When TiTa2Nb2 in C2/m is calculated with GGA-PBEsol, the bulk elastic modulus is 177 GPa.
When RbCu2VS4 in Ama2 is calculated with r²SCAN, the bulk elastic modulus is 25 GPa.
When Y₂MgSe₄ spinel is calculated with r²SCAN, the bulk elastic modulus is 56 GPa.
When FeGa₂Se₄ in P4̄2m is calculated with r²SCAN, the bulk elastic modulus is 47 GPa.